DFT results

eta-AuSn4(001) surface (Ccce), slab thickness = 13.0 Å; DFT-PBEsol (remark: doubtful); mean density of states in a window of roughly ±0.2 eV centred on EF 0.479 states/eV per atom
Ba3Sr (Fm-3m), (110) surface, 13.7 Å film; DFT-PBEsol; work function φ 2.5 eV
CsCl-type TiZn, neutral Ti vacancy, Zn-rich environment, 32 atoms per supercell; MACE-MPA-0 (machine-learned potential); formation enthalpy 1.2 eV
Lu2TaNbO8 (P2); DFT-r2SCAN; CBM effective mass 4.39 mₑ
orthorhombic Hf2TiN3(010) surface (Immm), slab thickness = 8.9 Å; DFT-PBE; work function φ 2.3 eV
monoclinic Hf2ZrSnTi4O16 (C2); DFT-r2SCAN; heat of formation -3.3 eV per atom
monoclinic ZrO2(001) surface, slab thickness = 5.2 Å; DFT-PBEsol; electron affinity χ 3.2 eV [measured: ZrO2 (phase not stated): electron affinity 2.5 eV]
Sc4AlInN6 (Cmmm); PBE+rVV10L; heat of formation -1.4 eV per atom
RuCoNi (P21/m); MACE-MPA-0 (machine-learned potential); lowest zone-centre optic mode frequency (negative when imaginary) 100.3 cm⁻¹
FeB-type LaSi(010) surface (Pnma), slab thickness = 6.0 Å; WC (remark: doubtful: it includes the strain energy of another functional's geometry); surface formation energy 1.1 J/m2
cubic NiRuCuAl (F-43m), Pd substitutional on Ni, substitution level 1/8; DFT-PBE; mean density of states in a window of roughly ±0.4 eV centred on EF 1.030 states/eV per atom; spin polarization ratio near the Fermi energy -32.25 %; net spin magnetisation per cell 6.655 μB; highest spin moment of any atom 0.497 μB
GeTe, 2D sheet; revPBE (remark: doubtful); CBM effective mass 0.11 mₑ
SnPtS4 (P2/m), neutral S vacancy (next to 2 Pt and 1 Sn), under -2.25% of biaxial strain in the (001) plane ({10-10} on the underlying hexagonal axes), 24-atom cell, from the pure elements; r²SCAN+rVV10 (remark: doubtful: it includes the strain energy of another functional's geometry); formation enthalpy 2.1 eV
tetragonal BaSrZr2O6(100) surface (I-42m), slab thickness = 11.8 Å; rigid-ion Morse (force field); surface formation energy 2.0 J/m2
B3 AlP(110) surface, slab thickness = 7.7 Å; DFT-PBEsol; valence band maximum below the vacuum level 5.8 eV
body-centered cubic W(110) surface, slab thickness = 4.5 Å; PW91; work function φ 4.7 eV [measured: work function 5.22 eV (single crystal, (110) face, field emission)]